{"compound": "amorphous indium gallium zinc oxide with an atomic ratio of In:Ga:Zn = 2:1:3", "system": "O atom (bonded to 2 Ga and 1 Zn at 1.82 to 1.98 Å), quenched sample no. 2, free of defects", "method": "LAK on r2SCAN geometries", "remark": "such values missed their lab check; a learned potential made the glass", "electric quadrupole coupling constant C_Q of the O-17 nucleus [MHz]": 4.06}
{"compound": "amorphous InGaZnO4 of low density (5.53 g/cm³)", "system": "O atom (bonded to 1 In, 1 Ga and 1 Zn at 1.79 to 2.14 Å), defect-free, quenched sample 8", "method": "LAK on r2SCAN geometries", "remark": "such values missed their lab check; a learned potential made the glass", "electric quadrupole coupling constant C_Q of the O-17 nucleus [MHz]": 4.96}
{"compound": "amorphous InZnO_x (In/Zn = 1/1)", "system": "O atom (bonded to 2 In and 2 Zn; 2.80 Å from the defect) at interstitial H (charge +1; as a hydroxyl; nearest metals Zn at 2.2 Å, Zn at 2.3 Å, In at 2.4 Å, Zn at 2.8 Å and In at 2.9 Å)", "method": "LAK on r2SCAN geometries", "remark": "such values missed their lab check; a learned potential made the glass", "electric quadrupole coupling constant C_Q of the O-17 nucleus [MHz]": 3.18}
{"compound": "amorphous indium gallium zinc oxide with an atomic ratio of In:Ga:Zn = 5:1:6", "system": "O atom (bonded to 1 Ga and 3 Zn at 1.86 to 2.09 Å), quenched sample no. 1, free of defects", "method": "r2SCAN with semicore states", "remark": "such values missed their lab check; a learned potential made the glass", "electric quadrupole coupling constant C_Q of the O-17 nucleus [MHz]": -2.44}
{"compound": "amorphous GaZnO_x (Ga/Zn = 1/1)", "system": "O atom (bonded to 3 Zn at 1.84 to 1.91 Å), quenched sample no. 2, free of defects", "method": "HSE06 on r2SCAN geometries", "remark": "such values missed their lab check; a learned potential made the glass", "electric quadrupole coupling constant C_Q of the O-17 nucleus [MHz]": 5.09}
{"compound": "amorphous indium gallium zinc oxide with an atomic ratio of In:Ga:Zn = 10:1:1", "system": "O atom (bonded to 2 In and 1 Zn; 3.83 Å from the defect) at an O vacancy (charge +2; the missing O was bonded to 3 In; nearest metals In at 1.9 Å, In at 2.2 Å, In at 2.6 Å, In at 3.5 Å and In at 3.7 Å)", "method": "HSE06 on r2SCAN geometries", "remark": "such values missed their lab check; a learned potential made the glass; the structure isn't a minimum in HSE06; includes a lasting rearrangement of the glass", "electric quadrupole coupling constant C_Q of the O-17 nucleus [MHz]": 5.51}
{"compound": "amorphous indium gallium zinc oxide with an atomic ratio of In:Ga:Zn = 2:2:1", "system": "O atom (bonded to 3 Ga; 3.96 Å from the defect) at interstitial H (charge -1; as a hydroxyl; nearest metals Ga at 2.3 Å, In at 2.5 Å, In at 2.7 Å, In at 2.9 Å and Zn at 3.2 Å)", "method": "LAK on r2SCAN geometries", "remark": "such values missed their lab check; a learned potential made the glass; metals trap two of the electrons, and in HSE06 such forms are almost never as stable as charge +1", "electric quadrupole coupling constant C_Q of the O-17 nucleus [MHz]": 4.75}
{"compound": "amorphous In-Ga-Zn oxide (In:Ga:Zn = 1:2:1)", "system": "O atom (bonded to 2 Ga and 1 Zn; to 2 Ga and 2 Zn without the defect; 3.03 Å from the defect) at an O vacancy (charge 0; the missing O was bonded to 1 In, 2 Ga and 1 Zn; nearest metals In at 1.4 Å, Ga at 1.8 Å, Zn at 2.5 Å, Ga at 2.5 Å and Ga at 3.5 Å)", "method": "r²SCAN", "remark": "such values missed their lab check; a learned potential made the glass", "electric quadrupole coupling constant C_Q of the O-17 nucleus [MHz]": 3.03, "quadrupolar asymmetry": 0.76}
{"compound": "amorphous indium gallium zinc oxide with an atomic ratio of In:Ga:Zn = 1:1:2", "system": "O atom (bonded to 2 In and 1 Ga; 2.46 Å from the defect) at interstitial H (charge -1; as H on metal; nearest metals Ga at 1.7 Å, In at 1.9 Å, Zn at 2.7 Å, In at 3.1 Å and Zn at 3.2 Å)", "method": "LAK on r2SCAN geometries", "remark": "such values missed their lab check; a learned potential made the glass; usually not the lowest form at this charge", "electric quadrupole coupling constant C_Q of the O-17 nucleus [MHz]": 5.28}
{"compound": "amorphous indium gallium zinc oxide with an atomic ratio of In:Ga:Zn = 3:1:2", "system": "O atom (bonded to 2 In, 1 Ga and 1 Zn at 1.79 to 2.29 Å), quenched sample no. 4, free of defects", "method": "r2SCAN with semicore states", "remark": "such values missed their lab check; a learned potential made the glass", "electric quadrupole coupling constant C_Q of the O-17 nucleus [MHz]": -3.37}
{"compound": "amorphous indium gallium zinc oxide with an atomic ratio of In:Ga:Zn = 1:4:1", "system": "O atom (bonded to 3 Ga at 1.82 to 2.11 Å), quenched sample no. 2, free of defects", "method": "r2SCAN with semicore states", "remark": "such values missed their lab check; a learned potential made the glass", "electric quadrupole coupling constant C_Q of the O-17 nucleus [MHz]": 6.01}
{"compound": "am-In₂O₃", "system": "O atom (bonded to 3 In; 3.85 Å from the defect) at interstitial H (charge -1; as H on metal; nearest metals In at 1.9 Å, In at 2.0 Å, In at 2.8 Å, In at 2.8 Å and In at 3.1 Å)", "method": "LAK on r2SCAN geometries", "remark": "such values missed their lab check; a learned potential made the glass; usually not the lowest form at this charge; includes a lasting rearrangement of the glass", "electric quadrupole coupling constant C_Q of the O-17 nucleus [MHz]": 2.22}
{"compound": "amorphous In-Zn oxide (In:Zn = 1:2)", "system": "O atom (bonded to 3 In and 1 Zn; 2.60 Å from the defect) at an O vacancy holding one H (charge -1; as H on metal; the missing O was bonded to 4 In; nearest metals In at 1.9 Å, In at 2.2 Å, In at 2.3 Å, In at 2.7 Å and Zn at 2.9 Å)", "method": "HSE06 on r2SCAN geometries", "remark": "such values missed their lab check; a learned potential made the glass; it may ionize in a larger cell; metals trap two of the electrons, and in HSE06 such forms are almost never as stable as charge +1", "electric quadrupole coupling constant C_Q of the O-17 nucleus [MHz]": 2.21}
{"compound": "amorphous indium gallium zinc oxide with an atomic ratio of In:Ga:Zn = 1:1:4", "system": "O atom (bonded to 1 In, 1 Ga and 2 Zn; 2.81 Å from the defect) at an O vacancy holding one H (charge +1; as H on metal; the missing O was bonded to 1 In and 2 Zn; nearest metals Zn at 1.8 Å, In at 2.0 Å, Zn at 3.0 Å, Zn at 3.1 Å and Ga at 3.1 Å)", "method": "LAK on r2SCAN geometries", "remark": "such values missed their lab check; a learned potential made the glass", "electric quadrupole coupling constant C_Q of the O-17 nucleus [MHz]": 2.75}
{"compound": "amorphous InZnO_x (In/Zn = 5/1)", "system": "O atom (bonded to 3 In at 2.03 to 2.09 Å), quenched sample no. 1, free of defects", "method": "HSE06 on r2SCAN geometries", "remark": "such values missed their lab check; a learned potential made the glass", "electric quadrupole coupling constant C_Q of the O-17 nucleus [MHz]": 5.54}
{"compound": "amorphous indium gallium zinc oxide with an atomic ratio of In:Ga:Zn = 4:2:3", "system": "O atom (bonded to 2 In, 1 Ga and 1 Zn; to 2 In and 1 Zn without the defect; 2.56 Å from the defect) at an O vacancy holding one H (charge -1; as H on metal; the missing O was bonded to 2 In and 1 Ga; nearest metals Ga at 1.7 Å, In at 2.1 Å, Zn at 2.7 Å, In at 3.4 Å and Zn at 3.5 Å)", "method": "HSE06 on r2SCAN geometries", "remark": "such values missed their lab check; a learned potential made the glass; it may ionize in a larger cell; metals trap two of the electrons, and in HSE06 such forms are almost never as stable as charge +1; includes a lasting rearrangement of the glass", "electric quadrupole coupling constant C_Q of the O-17 nucleus [MHz]": -3.07}
{"compound": "amorphous Ga2O3", "system": "O atom (bonded to 3 Ga; 3.46 Å from the defect) at an O vacancy (charge +2; the missing O was bonded to 2 Ga; nearest metals Ga at 2.4 Å, Ga at 2.7 Å, Ga at 3.0 Å, Ga at 3.3 Å and Ga at 3.5 Å)", "method": "LAK on r2SCAN geometries", "remark": "such values missed their lab check; a learned potential made the glass", "electric quadrupole coupling constant C_Q of the O-17 nucleus [MHz]": 4.18}
{"compound": "amorphous In-Ga oxide (In:Ga = 3:1)", "system": "O atom (bonded to 3 In at 2.04 to 2.07 Å), defect-free, quenched sample 3", "method": "r2SCAN with semicore states", "remark": "such values missed their lab check; a learned potential made the glass", "electric quadrupole coupling constant C_Q of the O-17 nucleus [MHz]": 5.69}
{"compound": "amorphous InZnO_x (In/Zn = 2/1)", "system": "O atom (bonded to 4 In; 3.27 Å from the defect) at interstitial H (charge +1; as a hydroxyl; nearest metals Zn at 2.7 Å, In at 2.7 Å, In at 2.9 Å, Zn at 3.0 Å and In at 3.2 Å)", "method": "r²SCAN", "remark": "such values missed their lab check; a learned potential made the glass", "electric quadrupole coupling constant C_Q of the O-17 nucleus [MHz]": 0.94, "quadrupolar asymmetry": 0.78}
{"compound": "amorphous indium gallium zinc oxide with an atomic ratio of In:Ga:Zn = 3:2:1", "system": "O atom (bonded to 3 In and 1 Ga; 3.43 Å from the defect) at interstitial H (charge +1; as a hydroxyl; nearest metals Zn at 2.4 Å, Ga at 2.5 Å, In at 2.6 Å, In at 2.9 Å and Ga at 3.0 Å)", "method": "r²SCAN", "remark": "such values missed their lab check; a learned potential made the glass", "electric quadrupole coupling constant C_Q of the O-17 nucleus [MHz]": -2.52, "quadrupolar asymmetry": 0.51}
{"compound": "amorphous In-Ga-Zn oxide (In:Ga:Zn = 4:1:1)", "system": "O atom (bonded to 3 In; 3.61 Å from the defect) at an O vacancy holding one H (charge +1; as H on metal; the missing O was bonded to 4 In; nearest metals In at 2.0 Å, In at 2.1 Å, In at 2.2 Å, In at 2.8 Å and In at 3.7 Å)", "method": "r²SCAN", "remark": "such values missed their lab check; a learned potential made the glass", "electric quadrupole coupling constant C_Q of the O-17 nucleus [MHz]": 4.86, "quadrupolar asymmetry": 0.43}
{"compound": "amorphous In-Ga-Zn oxide (In:Ga:Zn = 2:3:1)", "system": "O atom (bonded to 2 Ga and 1 Zn; 3.09 Å from the defect) at an O vacancy (charge 0; the missing O was bonded to 1 In and 2 Ga; nearest metals Ga at 1.4 Å, Ga at 1.7 Å, In at 2.3 Å, Ga at 3.5 Å and Zn at 3.6 Å)", "method": "r²SCAN", "remark": "such values missed their lab check; a learned potential made the glass", "electric quadrupole coupling constant C_Q of the O-17 nucleus [MHz]": 6.46, "quadrupolar asymmetry": 0.24}
{"compound": "amorphous In-Ga-Zn oxide (In:Ga:Zn = 1:3:2)", "system": "O atom (bonded to 1 In, 1 Ga and 2 Zn at 1.82 to 2.32 Å), defect-free, quenched sample 4", "method": "r2SCAN with semicore states", "remark": "such values missed their lab check; a learned potential made the glass; the sign means little, as η is near 1", "electric quadrupole coupling constant C_Q of the O-17 nucleus [MHz]": 3.09}
{"compound": "amorphous indium gallium zinc oxide with an atomic ratio of In:Ga:Zn = 2:1:2", "system": "O atom (bonded to 3 In; 3.28 Å from the defect) at an O vacancy holding two H (charge +2; as one H on metal and a hydroxyl; the missing O was bonded to 2 In, 1 Ga and 1 Zn; nearest metals Zn at 1.9 Å, In at 2.2 Å, Ga at 2.4 Å, In at 2.6 Å and Zn at 3.2 Å)", "method": "r²SCAN", "remark": "such values missed their lab check; a learned potential made the glass", "electric quadrupole coupling constant C_Q of the O-17 nucleus [MHz]": 4.98, "quadrupolar asymmetry": 0.29}